DFT results

crystal	space group	system	theory	remark	result	measured
CuAlTe2	I-42d	Co substituting for Al, 1 in 8	r²SCAN	-	cell parameter a 6.015 Å; cell length c 12.01 Å; doped-site bond distance d_avg, averaged over the 4 nearest neighbours 2.571 Å; lattice volume change on a per-atom basis -0.883 %	-
fergusonite YNbO₄	-	Mn_Nb center, 1 out of 4	GGA-PBEsol	-	total magnetic moment per cell 2 Bohr magnetons; max. atomic spin moment m_s 1.486 Bohr magnetons	-
La₂Ti₂O₇	C2/m	-	HSE	-	theoretical widest DOS gap near the Fermi level E_F 5.804 eV; theoretical energy of the lowest unoccupied state relative to the highest occupied state 5.804 eV	La2Ti2O7 (monoclinic perovskite, P21): band gap 3.8 eV
(010) W₂Si surface	Fddd	4.2 Å thick film	HISS	doubtful: it includes the strain energy of another functional's geometry	surface energy 2.78 J/m²	-
CdTe	Pnma	(010) surface, 9.5 Å film	r²SCAN	-	theoretical lowest direct band-gap energy E_dir 1.834 eV	bulk CdTe (zinc blende, F-43m): band gap 1.47 eV (298 K)
GeS₂	P4₂/nmc	Pb_Ge center, 1 out of 18	GW (G0W0@r2SCAN)	-	theoretical widest DOS gap near the Fermi level E_F 1.940 eV; theoretical energy of the lowest unoccupied state relative to the highest occupied state 1.940 eV	undoped GeS2 (phase not stated): band gap 3.4 eV
TlAlPo2	I4/mcm	(101) surface, 8.1 Å film	HSE	-	conduction band minimum below the vacuum level 3.38 eV	-
(11-20) ZrPdAg surface	P6₃/mmc	9.4 Å thick film	HSE	-	vacuum work function 3.98 eV	-